Simulation summary

At the DFT (PBEsol) level, a neutral vacant ruthenium site (Va_Ru) in rhombohedral Ga2InRuSc4 (R-3m) (simulation box of 32 atoms) shows a density of states within about 0.4 eV of the Fermi energy of 0.490 states/eV per atom. At the WC level, a substitutional cadmium impurity at the nickel site (Cd_Ni) in tetragonal Cr2NiS4 (I41/amd) (site fraction 1/4) (remark: doubtful) shows a density of states within about 0.4 eV of the Fermi energy of 0.427 states/eV per atom, an electron spin polarization in an energy window around E_F of 65.22 %, a net μ_spin per cell of 18.27 μ_B and a maximum site-projected spin moment of 2.554 μ_B. At the BEEF-vdW level, a substitutional silver impurity at the palladium site (Ag_Pd) in orthorhombic HfPd (Cmcm) (site fraction 1/12) shows a density of states within about 0.4 eV of the Fermi energy of 0.805 states/eV per atom. At the HSE06 hybrid DFT level, cubic IrPtSi (F-43m) shows a density of states within about 0.4 eV of the Fermi energy of 0.226 states/eV per atom.